Compound & Space group & Case & Theory & Remark & Result \\
\hline
orthorhombic Sn₄CuNiCa₂ & Amm2 & - & PET-OMat-S (machine-learned potential) & - & volume 24.0 Å³ per atom \\
monoclinic Sr₂GeO₄ & P2₁/c & Au substitutional on Ge, 1/4 substitution & HISS & - & calculated widest gap near the Fermi level 2.081 eV; calculated gap between filled and empty levels 2.055 eV; net spin moment of the cell 1 μB; largest spin moment on one atom 0.400 μB \\
NbIr & Pmma & Zn substituting for Ir (site 1 of 2), 1 in 12 & r2SCAN+D3(BJ)-ATM+SOC & doubtful: it includes the strain energy of another functional's geometry & substitution energy 1.03 eV \\
cubic AlOs(110) slab & Pm3̄m & slab thickness = 10.6 Å & r2SCAN+rVV10 & - & work function 5.02 eV \\
tetragonal In₂IrO₆(001) slab & P4₂/mnm & slab thickness = 4.9 Å & HSE06 & - & largest spin moment on one atom 1.339 μB \\
L12 Pt₃Ti & - & Si substitutional on Pt, 1/24 substitution & r2SCAN+SOC & doubtful & density of states within about 0.4 eV of the Fermi level 0.864 states/eV per atom \\
orthorhombic IrBaP & Cmce & - & PET-MAD-S 1.6 (machine-learned potential) & - & shear modulus (Hill average) 37.50 GPa; Young's modulus (Hill average) 99.08 GPa; Poisson's ratio (Hill average) 0.321; longitudinal speed of sound in a polycrystal 4.195 km/s; transverse speed of sound in a polycrystal 2.154 km/s; elastic Debye temperature 246.7 K \\
RuPdAs & F-43m & (110) surface, 12.1 Å film & HSEsol+SOC & - & work function 4.87 eV \\
tetragonal TaFr₂OCl₅(100) slab & I4mm & slab thickness = 7.1 Å & HSE06 & - & ionization energy 7.58 eV \\
Al₃Ni₂CoZr₃ & - & (10-10) film, thickness ≈ 12 Å, indices referred to the ordered cell, Pd substituted for the outermost Ni & r²SCAN & - & work function 3.69 eV \\
orthorhombic NiRu₂ & Cmcm & - & PBEsol & - & density of states within about 0.2 eV of the Fermi level 1.113 states/eV per atom; shear modulus (Hill average) 129.3 GPa; Young's modulus (Hill average) 340.9 GPa; Poisson's ratio (Hill average) 0.318; longitudinal speed of sound in a polycrystal 6.444 km/s; transverse speed of sound in a polycrystal 3.328 km/s \\
AlNbO4 & C2/c & neutral H interstitial, 24-atom cell & r2SCAN+D3(BJ) & - & calculated widest gap near the Fermi level 2.862 eV; calculated gap between filled and empty levels 0.072 eV \\
tetragonal Al₃NiRh₂ & P4/mmm & neutral vacancy on the Al sublattice (8-fold site), 24-atom cell, chemical potentials of the pure elements & PBEsol & - & formation energy 2.77 eV \\
trigonal Al₂GaAsSb₂ & P3m1 & S substitutional on As (next to 4 Al), 1/8 substitution & r2SCAN0 & doubtful & net spin moment of the cell 0.000 μB; largest spin moment on one atom 0.000 μB \\
LiH₂N & - & sheet & PBEsol & - & ionization energy 4.37 eV \\
SrMg5P4 & P-3m1 & (11-20) surface, 6.3 Å film & r2SCAN+D3(BJ)-ATM & - & electron affinity 3.18 eV \\